O adatom on Pd(111), O at its most stable site, 1.7 atoms/nm² / rev-vdW-DF2 / O z-coordinate relative to the top atoms of the clean slab (positive towards vacuum) 1.16 angstrom / shortest O–Pd distance 1.99 angstrom / O Bader charge -0.65 e
subsurface interstitial O under the Al-terminated θ-CuAl2(001) surface, the most weakly bound atom of an adsorbed layer of 9.6 O atoms/nm² (7 per cell), with the others left on the surface, most stable site 2.15 to 5 Å deep / rev-vdW-DF2 (remark: the layer reconstructs the surface, and other reconstructions may be lower; a whole plane shifted sideways, so it may depend on the slab's size) / O z-coordinate relative to the top atoms of the clean slab (positive towards vacuum) -3.62 angstrom / shortest O–Al distance 1.87 angstrom / distance between O and its nearest O neighbour in the adsorbed layer 4.74 angstrom / O Bader charge -1.83 e